DFT results

## amorphous Ga₂O₃ (a-Ga₂O₃), Ga atom (bonded to 4 O; 2.84 Å from the defect) at interstitial H (charge -1; as H on metal; nearest metals Ga at 1.6 Å, Ga at 2.1 Å, Ga at 2.8 Å, Ga at 2.8 Å and Ga at 3.5 Å)
LAK on r2SCAN geometries results
remark: such values missed their lab check; a learned potential made the glass; usually not the lowest form at this charge
⁷¹Ga quadrupolar coupling constant C_Q: 18.3 MHz

## InGaZnO₄ quenched into the amorphous state at 3 K ps⁻¹, Ga atom (bonded to 4 O; 2.80 Å from the defect) at interstitial H (charge -1; as H on metal; nearest metals In at 1.9 Å, In at 2.0 Å, Ga at 2.7 Å, Ga at 2.8 Å and Zn at 3.0 Å)
HSE06 on r2SCAN geometries results
remark: such values missed their lab check; a learned potential made the glass; usually not the lowest form at this charge
⁷¹Ga quadrupolar coupling constant C_Q: 24.0 MHz